First-principles data

With DFT-r2SCAN, we obtain for oxygen at the Σ3 (111)[1-10] symmetric tilt grain boundary in fcc aluminum (most stable interstitial site, one solute atom per 0.83 nm²) (remark: this method missed its lab check) a solute segregation energy, referenced to an interstitial site in bulk Al (negative values favour segregation) of -0.01 eV. Calculations on the transition state in the aqueous oxidation of the Ge-Ge bond of Ge(GeH3)2F-GeH3 (a cluster model of germanium) by peracetic acid (3 further explicit waters, etchant at 1 mol/L, one-step oxidation; at this point: 3 Ge-O bonds form, Ge-Ge breaks, O-O breaks and H transfer) with ωB97M-V/SMD//B3LYP-D4 (remark: probably too high, as this functional overestimates saddles with a long O-O bond) yield a WBI(Ge–Ge_leaving) of 0.68, a q_IAO(central Ge) of 0.60 e and a partial charge on the leaving germanium from intrinsic atomic orbital analysis of 0.32 e. With r²SCAN-D4//ωB97X-D3(BJ), we obtain for the gas-phase dissociative ionization e⁻ + SiPhF3 → SiPhF2⁺ + F + 2 e⁻ (remark: not checked against measurements) a 0 K thermochemical threshold energy of 13.98 eV. Calculations on the etch step HCl(g) → Cl (on 1 Ti) + H (on 1 O) (HCl splitting its H-Cl bond, starting over Ti and O) on hydroxylated anatase TiO2(001), with 4.7 terminal OH per nm² (1.28 nm² cell) with HSE06-D3(BJ)//r²SCAN+rVV10 (remark: not checked against measurements; other bonds change too) yield a net energy change ΔE from infinitely separated reactants to the lowest-energy product structure found for the same dissociation (whether or not bonded as in the equation) of -0.60 eV. Calculations on diffusion of the Ti vacancy along the metastable form of the coincidence interface of C54 TiSi2(001) with N-terminated wurtzite AlN(000-1) (matched at 4:9 surface cells, rotated by 0.1°, AlN strained by 2.5% and 1.9%, with a the shortest axis and c the longest) with RPBE (remark: the same calculation in r2SCAN missed its lab check; an idealized interface; the clean interface may be only metastable) yield a barrier height for diffusive migration along [110] of 2.25 eV, an in-plane diffusion barrier ⊥ [110] of 2.25 eV, a lowest activation energy for migration along the boundary minus that in the bulk of -1.32 eV and a migration barrier in the easiest direction minus the bulk's, plus the segregation energy of -3.60 eV. Calculations on a pair made of the H interstitial and interstitial O in monoclinic O2Zr (No. 14) (charge -1, C1 symmetry, atom: the defect's O, with 1 H, 3 Zr and 6 O as neighbours) with DFT-r2SCAN yield an on-site IFC along the stiffest principal axis (rest of the lattice fixed) of 55.3 eV/Å², an intermediate principal value of the onsite force-constant tensor Φii (all other atoms clamped) of 18.6 eV/Å² and an on-site force constant along the softest direction (all other atoms fixed) of 10.3 eV/Å². With r²SCAN+rVV10, we obtain for a surface Si atom (bonded to 3 Si, and to N of the adsorbate; 0.4 Å below the adsorbate-free surface's top heavy atom) beside intact adsorbed HNEt2 on clean Si(100)-p(2×2) with buckled dimers (coverage 0.85 per nm²) a minimum Si–Si bond length of 2.36 Å, a longest Si–Si bond of 2.42 Å and a Si–N bond length to the adsorbate of 1.93 Å. With ωB97M-V//ωB97X-D3(BJ), we obtain for the gas-phase reaction HfCpCl3 + cyclo[NHSiH2NHSiH2] → Hf(NHSiH2NHSiH2(cyclo[CHCHCHCHCH]))Cl3 (second reactant: a molecular model of a silazane ring of two Si; surface modeled: silicon nitride) (remark: not checked against measurements; the new group bends back onto the metal, which a surface may not allow; a structure keeps a stray imaginary mode) a heat of reaction ΔH at 298 K of -22.3 kJ/mol, a Gibbs free energy of the products relative to the reactants at 100 °C and 1 bar of 45.8 kJ/mol, a Gibbs free energy of the products relative to the reactants at 200 °C and 1 bar of 65.1 kJ/mol, a Gibbs free energy of the products relative to the reactants at 300 °C and 1 bar of 84.3 kJ/mol and a Gibbs free energy of the products relative to the reactants at 400 °C and 1 bar of 103.5 kJ/mol. Calculations on an N atom (in C6H6N; bonded to H and C, and to Si of the surface) of the adsorbed product of the step OH* + aniline → NHPh* + H2O on α-cristobalite SiO2(101) with 4.9 single silanols per nm² (coverage 0.61 per nm²) with HSE06 ΔSCF on r²SCAN+rVV10 geometries (remark: not checked against measurements; the product may have lower forms) yield a N 1s binding energy shift relative to N bonded to 2 H and C in gas-phase aniline of -0.90 eV. With DFT-r2SCAN, we obtain for an O atom (bonded to 4 In; 3.55 Å from the defect) at an O vacancy holding one H (charge -1; as H on metal; the missing O was bonded to 2 In and 1 Zn; nearest metals In at 1.6 Å, In at 1.8 Å, Zn at 2.2 Å, Zn at 2.6 Å and In at 3.4 Å) in amorphous InGaZnO4 of low density (5.24 g/cm³) (remark: not checked against measurements; a learned potential made the glass; metals trap two of the electrons, and in HSE06 such forms are almost never as stable as charge +1; without the cell's charged background, about 0.2 eV higher per unit of positive charge; with the core hole its sign may differ) an O 1s binding energy shift in the initial-state approximation, relative to the O mean in the pristine film of 0.32 eV and an initial-state ΔBE(O 1s) vs. the same atom without the defect of 0.08 eV. Calculations on a 3-atom In cluster on Ru(0001), with a full layer of H in fcc hollows (lowest form found, unreacted with the surface) with DFT-PBEsol (remark: the same calculation in r2SCAN+rVV10 missed its lab check) yield an Eb/n relative to isolated adatoms (positive = attractive) of 0.08 eV, an E_detach (one atom to an isolated adatom) of 0.17 eV and a per-atom atomisation energy of the adsorbed cluster into gas-phase atoms, leaving the clean slab of 2.64 eV. Calculations on the etch step *HfCl + HCl(g) → *HfCl-Cl + H (on 1 O) (HCl splitting its H-Cl bond; once the site has reacted with 1 HCl) on bare monoclinic HfO2(-111) (1.31 nm² cell) with HSE06-D3(BJ)//r²SCAN+rVV10 (remark: not checked against measurements) yield a reactant adsorption energy before reaction (negative means binding) of -0.77 eV. Calculations on vacancy-assisted Co migration in CW2 (No. 162) (on W's site, paired with a vacancy of W) with PBEsol on r²SCAN geometries (remark: the same calculation in r2SCAN missed its lab check; a lower path may be missing) yield a Q at fixed vacancy concentration of 2.46 eV. With scalar-relativistic LDA, we obtain for a pair of neutral O and Cd atoms in vacuum (lowest electronic state found, head-on collision, by centre-of-mass energy) (remark: not checked against measurements) a classical turning point at 1 eV of 1.493 Å, a classical turning point at 3 eV of 1.425 Å, a classical turning point at 10 eV of 1.287 Å, a classical turning point at 30 eV of 1.106 Å, a classical turning point at 100 eV of 0.871 Å and a classical turning point at 300 eV of 0.660 Å. With HSE06 on r²SCAN+rVV10 geometries, we obtain for a 3-layer stack of GaS in AbbA BaaB AbbA stacking (sites lettered from the bottom, anions in capitals) (remark: not checked against measurements) a vacuum-aligned VBM (top-side vacuum, at fractional distance 0.12 from Γ to M) of -6.362 eV, a wavefunction weight on layer 1 from the bottom at the valence band edge Ev of 24 %, a wavefunction weight on layer 2 from the bottom at the valence band edge Ev of 52 %, a wavefunction weight on layer 3 from the bottom at the valence band edge Ev of 24 %, an E_CBM(M) − E_vac (top side) of -3.726 eV and a projected weight of the lowest-energy conduction band state on layer 1 from the bottom of 24 %. With rev-vdW-DF2, we obtain for SiCl2I/RhSi(011) (MnP-type, Si-terminated, axes b < a < c) (remark: this method missed its lab check) a formation energy relative to HCl(g), SiH4(g), HI(g) and H2(g) of -3.79 eV. Calculations on a Zn atom (bonded to 4 O; 2.99 Å from the defect) at interstitial H (charge +1; as a hydroxyl; nearest metals Zn at 2.6 Å, Zn at 2.7 Å, Zn at 2.8 Å, Zn at 3.0 Å and Zn at 3.0 Å) in amorphous Ga-Zn oxide (Ga:Zn = 1:5) with HSE06 on r²SCAN geometries (remark: such values missed their lab check; a learned potential made the glass; includes a lasting rearrangement of the glass) yield a ⁶⁷Zn quadrupole coupling constant (C_Q) of -20.5 MHz. Calculations on Al-site Cd in CuAu-ordered Ga0.5Al0.5As (an ordered alloy) with DFT-r2SCAN yield a d_min(Cd–As), q = 0 of 2.58 Å, a magnitude of the Cd displacement from its lattice site for defect charge 0 of 0.02 Å, a d_min(Cd–As), q = -1 of 2.59 Å and a magnitude of the Cd displacement from its lattice site for defect charge -1 of 0.01 Å. With r²SCAN-D4//ωB97X-D3(BJ), we obtain for electron-impact dissociative attachment of Ti(O)H gas forming TiH and O⁻ (remark: not checked against measurements) a 0 K thermochemical threshold energy of 5.56 eV. Calculations on the gas-phase reaction Sn(nPr)Cl3 → SnHCl3 + propene with r²SCAN-D4//PBE0-D3(BJ) (remark: not checked against measurements) yield a heat of reaction at 298 K (ΔH, negative if exothermic) of 128.1 kJ/mol. Calculations on a Zn atom (neighbours O at 1.92, 1.98, 2.15, 2.22 and 2.30 Å; nearest metal Ga at 2.80 Å; 3.67 Å from the defect) at interstitial H (charge +1; as a hydroxyl; nearest metals Zn at 2.4 Å, Ga at 2.4 Å, Ga at 2.5 Å, Ga at 2.5 Å and Zn at 2.6 Å) in amorphous multicomponent oxide with In, Ga and Zn cations in a mole ratio of 1:3:6 with HSE06 on r²SCAN geometries (remark: such values missed their lab check; a learned potential made the glass; includes a lasting rearrangement of the glass) yield a ⁶⁷Zn quadrupole coupling constant (C_Q) of 17.8 MHz and a quadrupolar asymmetry parameter ηQ of 0.58. Calculations on a Cl atom (bonded to 3 Mo of the surface) of reacted HCl (split into Cl (on Mo) and H (on Mo)) on adsorbate-free Mo(110) (coverage 0.89 per nm²) with r²SCAN ΔSCF on r²SCAN+rVV10 geometries (remark: other products may be lower) yield a BE(Cl 2p3/2) relative to the Fermi edge with single-line experimental calibration of 199.38 eV. Calculations on t-phase ZrO2 (P42/nmc) with 6.25% Ni (cation-site basis) and 3.12% compensating O vacancies (O-site basis) (stress-free, one quasi-random Zr30Ni2O62 cell) with r²SCAN+rVV10 yield a mean Ni charge state from Bader partitioning, positive for electron loss of 1.31 e, a mean Zr charge state from Bader partitioning, positive for electron loss of 2.69 e and a mean O charge state from Bader partitioning, positive for electron loss of -1.34 e. Calculations on interstitial Co in α-AlF3 (R-3c) (in the growth that favours it most, with chemical potentials relative to the elements of 0 eV for Co) with r²SCAN with HSE06 band edges (remark: a lower state may be missing; an unsure finite-size correction; not checked against measurements) yield a charge-state +2 formation energy (EF at the VB maximum) of -7.51 eV and a charge-state -3 formation energy (EF at the VB maximum) of 36.79 eV.